Calculated properties

When a Zn atom (neighbours O at 1.94, 1.95 and 1.96 Å; H at 1.75 Å; nearest metal Ga at 2.88 Å; 1.75 Å from the defect) at interstitial H (charge 0; as H on metal; nearest metals Zn at 1.7 Å, Zn at 1.7 Å, Ga at 2.8 Å, Zn at 2.8 Å and Zn at 3.1 Å) in amorphous In-Ga-Zn oxide (In:Ga:Zn = 1:3:6) is calculated with LAK on r2SCAN geometries (remark: a learned potential made the glass; the structure isn't a minimum in HSE06; the isotropic part lacks core polarization; this form is never the stable one in HSE06), the A_iso(⁶⁷Zn) is -26.5 MHz, the zinc-67 principal hyperfine parameter A of smallest magnitude is -10.7 MHz, the intermediate-magnitude ⁶⁷Zn A-tensor principal component is -33.4 MHz and the largest-magnitude principal value of the ⁶⁷Zn hyperfine tensor is -35.4 MHz.
When an O atom (bonded to 1 Ga and 2 Zn; 2.89 Å from the defect) at interstitial H (charge -1; as a hydroxyl; nearest metals Zn at 2.3 Å, Ga at 2.5 Å, Zn at 2.6 Å, In at 2.8 Å and Zn at 2.9 Å) in amorphous InGaZnO_x (In/Ga/Zn molar ratio 4/2/3) is calculated with r²SCAN (remark: such values missed their lab check; a learned potential made the glass; it may ionize in a larger cell; metals trap two of the electrons, and in HSE06 such forms are almost never as stable as charge +1; includes a lasting rearrangement of the glass; the sign means little, as η is near 1), the ¹⁷O quadrupole coupling constant (C_Q) is 4.39 MHz and the quadrupole asymmetry parameter η is 0.98.
When SiCl₄* → SiCl₃* + Cl* on the Mo/Si-terminated (110) surface of tetragonal MoSi₂ is calculated with RPBE//rev-vdW-DF2 (remark: not checked against measurements), the reaction energy with each species adsorbed separately is -0.51 eV.
We ran r2SCAN+rVV10 on the reaction P=O + NH3 → P(NH2)-OH of one molecule with one P=O bond in BPSG (Si₂₈B₆P₄O₇₅ model, Si:B:P = 14:3:2) (typical-bond average, N = 3) (remark: barely checked against measurements; the glass is a bond-switching model; probably about 0.2 eV too low, to judge by coupled cluster on molecules; at some sites it includes the molecule's move from another atom, where it may react more easily) and found that its activation energy relative to the molecule's lowest-energy state next to the bond is 1.45 eV.
We ran HSE06 on r2SCAN+rVV10 geometries on layered hexagonal (held flat) Al0.75Sc0.25N with Be on 12.5% of the cation sites and compensating vacancies on 4.17% of the N sites (stress-free, one quasi-random Al30Sc12Be6N46 cell) (remark: this method missed its lab check) and found that its calculated band gap E_g (counting any defect levels) is 2.55 eV.
We ran transition-state theory on rev-vdW-DF2//r2SCAN+rVV10 on the reaction MoOF4 → MoOF3* + F* at a full inhibitor layer of bis(dimethylamino)dimethylsilane (bound by SiMe2(NMe2)2 → SiC6H17N2* + ½ H2; 2.0 per nm²), less one molecule per cell, on bare Mo(110) slab (cell footprint 1.54 nm², gas pressure set to 10 Pa) (remark: not checked against measurements; the product can fall back, so it assumes a further step that takes 1 s; with estimated vibrations) and found that its log10(net TOF / s⁻¹) at 250 °C, without competing reactions is 2.6, its log10(net TOF / s⁻¹) at 400 °C, without competing reactions is 2.0 and its log10(net TOF / s⁻¹) at 550 °C, without competing reactions is 1.6.
We ran r2SCAN + a Boltzmann size-effect model on RhSi (Pnma) ((110) top surface, current along [1-10], single crystal with fully diffuse surfaces) (remark: not checked against measurements; its bulk resistivity comes from a calculation that missed its lab check) and found that its thin-film resistivity at 295 K and 5 nm thickness is 328 μΩ-cm, its thin-film resistivity at 295 K and 10 nm thickness is 261 μΩ-cm and its thin-film resistivity at 295 K and 20 nm thickness is 226 μΩ-cm.
We ran ωB97M-V/SMD//B3LYP-D4 on the third transition state in the aqueous cleavage of the Si-O bond of Si(CH(CH3)2)(OH)2-OSiH3 (a cluster model of a low-k film or a silane's monolayer) by HF with H3O⁺ (3 further explicit waters, etchant at 1 mol/L, its parts already together, associative path; at this point: H transfer) and found that its Wiberg bond order between the central Si and the leaving O is 0.31, its IAO net charge q(Si) of the central atom is 1.83 e and its intrinsic atomic orbital (IAO) charge of the departing oxygen is -0.83 e.
When the gas-phase ligand-exchange TS for TiBr₄ + SiCl₄ → TiBr₃Cl + SiBrCl₃ (singlet PES) is calculated with ωB97X-D3(BJ), the Si-Br distance (forming bond) is 2.46 angstrom and the Mayer bond order of the developing silicon–bromine bond is 0.70.
We ran scalar-relativistic Hartree-Fock on an isolated pair of neutral Al and Bi atoms (lowest electronic state found, relative to the separate atoms) (remark: not checked against measurements; lacks spin-orbit coupling, which matters here) and found that its interaction energy ΔE_int at 1 Å is 140.3 eV, its interaction energy ΔE_int at 1.1 Å is 91.64 eV, its interaction energy ΔE_int at 1.2 Å is 61.35 eV, its interaction energy ΔE_int at 1.3 Å is 41.89 eV, its interaction energy ΔE_int at 1.4 Å is 28.97 eV and its interaction energy ΔE_int at 1.5 Å is 20.16 eV.
When the reaction Cl* + SiH4 → H* + SiH3Cl on Cl-terminated Si₀.₅Ge₀.₅(100)-(2×1) (one Cl per dimer atom) (cell footprint 1.22 nm², gas pressure set to 10 Pa) is calculated with transition-state theory on rev-vdW-DF2//r2SCAN+rVV10 (remark: this method missed its lab check on sticking probabilities; one random arrangement of the alloy), the log10(net TOF / s⁻¹) at 150 °C, without competing reactions is -11.8, the log10(net TOF / s⁻¹) at 250 °C, without competing reactions is -9.2, the log10(net TOF / s⁻¹) at 350 °C, without competing reactions is -7.4 and the log10(net TOF / s⁻¹) at 450 °C, without competing reactions is -6.1.
We ran r2SCAN ΔSCF on r2SCAN+rVV10 geometries on a W atom (in C5O5W; bonded to 5 C, and to Al and Ni of the surface) of reacted W(CO)6 (split into C5O5W (on Al and Ni) and CO (on Ni)) on clean NiAl(110) surface (adsorbed at an areal density of 1.08/nm²) (remark: its lab check passed, but had no case like this; its calibration, in a metal, may not carry over; other products may be lower; less sure for a transition metal in a compound) and found that its BE(W 4f7/2) relative to the Fermi edge with single-line experimental calibration is 31.34 eV.
When a rearranged form of bare monoclinic HfO2(001), after replacing 5.7 O per nm² by 2 Cl each (1.05 nm² cell) is calculated with r2SCAN+rVV10 (remark: a rebuilt layer, which a real surface needn't reach), the mean Bader charge of added Cl bonded to 2 Hf is -0.68 e and the average Cl-Hf distance for added Cl with 2 bonded Hf neighbors is 2.584 angstrom.
We ran HSE on the (P_C + B_C) complex in 4H-SiC (energetically preferred configuration in each charge state) (remark: not checked against measurements) and found that its lowest of the three principal elastic dipole components, charge +1, Fermi level pinned to the VBM (positive = lattice dilation) is 15.9 eV, its middle eigenvalue of the elastic dipole tensor, charge state +1, E_F at the valence band maximum (positive for lattice expansion) is 24.3 eV and its elastic dipole tensor, max. principal value (q = +1, E_F at VBM, > 0 for expansion) is 28.4 eV.
When the gas-phase dissociation Mo(CO)3(NH3) → Mo(CO)3 + NH3 is calculated with ωB97M-V//ωB97X-D3(BJ) (remark: not checked against measurements), the 0 K bond dissociation energy is 1.24 eV.
We ran r²SCAN on an O atom (bonded to 3 Ga; 2.42 Å from the defect) at interstitial H (charge +1; as a hydroxyl; nearest metals Ga at 2.5 Å, Ga at 2.6 Å, Ga at 2.9 Å, Ga at 3.0 Å and Ga at 3.3 Å) in Ga₂O₃ with an amorphous structure (remark: not checked against measurements; a learned potential made the glass; without the cell's charged background, about 0.2 eV higher per unit of positive charge; with the core hole its sign may differ) and found that its O 1s BE shift (initial state only) vs. mean O BE of the defect-free film is 0.97 eV and its ΔE_B(O 1s, initial state) with respect to the same site in the defect-free cell is 0.22 eV.